formula; case; theory; remark; result
N at the coincidence interface of Ir(111) with bcc Ta(110); area per solute 0.77 nm², surface cell ratio 6:5, relative rotation 19.5°, residual Ta strain 0.8% / -1.3%; DFT-r2SCAN; "not checked against measurements; an idealized interface, with no sites tried inside the Ta; the conductor would break within itself first"; free-surface segregation energy from an interstitial site in bulk Ir (negative if bound) (solute on the Ir fracture surface) -3.08 eV
H at the coherent Ir(111)/Ru(0001) interface; area per solute 0.77 nm², surface cell ratio 1:1, relative rotation 0°, residual Ru strain 0.5% / 0.5%; DFT-r2SCAN; "not checked against measurements; an idealized interface, with no sites tried inside the Ru; the conductor would break within itself first"; free-surface segregation energy from an interstitial site in bulk Ir (negative if bound) (solute on the Ir fracture surface) -1.62 eV
H at the coincidence interface of Ir(111) with β-Si3N4(0001); one solute atom per 1.60 nm², matched at 25:3 surface cells, rotated by 30°, Si3N4 strained by 3.2% and 3.2%; DFT-r2SCAN; "not checked against measurements; an idealized interface, with no sites tried inside the Si3N4; includes a transfer of charge that parted faces wouldn't have"; free-surface segregation energy from an interstitial site in bulk Ir (negative if bound) (solute on the Si3N4 fracture surface) -2.14 eV
B at the coincidence interface of Ir(111) with Ti-terminated TiN(111); one solute atom per 1.02 nm², matched at 16:13 surface cells, rotated by 13.9°, TiN strained by 0.8% and 0.8%; DFT-r2SCAN; "not checked against measurements; an idealized interface, with no sites tried inside the TiN; the conductor would break within itself first"; free-surface segregation energy from an interstitial site in bulk Ir (negative if bound) (solute on the TiN fracture surface) -0.11 eV
N-doped Σ11 (113)[1-10] symmetric tilt grain boundary in fcc Ir; one impurity atom per 0.86 nm²; DFT-r2SCAN; not checked against measurements; free-surface segregation energy from an interstitial site in bulk Ir (negative if bound) (solute at its most stable site on either fracture surface) -3.38 eV
N segregant at the O-terminated Ir(111)/SiO2(0001) coincidence interface (SiO2 as α-quartz); area per solute 0.83 nm², supercell with 13:4 surface cells, rotation angle 13.9°, in-plane strains in SiO2 of -0.4% and -0.4%; DFT-r2SCAN; "not checked against measurements; an idealized interface, with no sites tried inside the SiO2; the partner has distorted; the fracture surfaces are metastable; the bare oxygen-rich face may have a lower form"; free-surface segregation energy from an interstitial site in bulk Ir (negative if bound) (solute on the Ir fracture surface) -3.15 eV